When Mn substituting for Al at the coincidence interface of Al3Sc(111) with Ti(0001) (most stable site, one solute atom per 0.87 nm², matched at 1:4 surface cells, rotated by 0°, Ti strained by -1.6% and -1.6%) is calculated with r²SCAN (remark: an idealized interface, with no sites tried inside the Ti), the shortest Mn–Al interatomic distance involving the solute is 2.82 angstrom, the shortest Mn–Sc interatomic distance involving the solute is 2.84 angstrom, the m_Hirshfeld of the Mn solute is 3.77 Bohr magnetons and the Voronoi volume of the Mn solute is 16.8 Å³.
We ran r²SCAN on ordered P-for-N substitution (1 per 8 N sites) in TiN in Fm-3m, no. 225 (neutral Ti8N7P cell of symmetry Fm-3m, in tension along [100], other stresses relaxed) and found that its transverse strain ε⊥ orthogonal to [010] and the load under an applied tensile strain of 1% is -0.2 %, its transverse strain ε⊥ orthogonal to [010] and the load under an applied tensile strain of 2.5% is -0.4 %, its transverse strain ε⊥ orthogonal to [010] and the load under an applied tensile strain of 5% is -0.8 %, its transverse strain ε⊥ orthogonal to [010] and the load under an applied tensile strain of 7.5% is -1.2 %, its transverse strain ε⊥ orthogonal to [010] and the load under an applied tensile strain of 10% is -1.5 % and its transverse strain ε⊥ orthogonal to [010] and the load under an applied tensile strain of 12.5% is -1.8 %.